Calculated properties

Task: estimate the SevenNet-l3i5 (machine-learned potential) result for Sc3TiAl2O9 (P4/mmm).
Answer: volume 10 Å³ per atom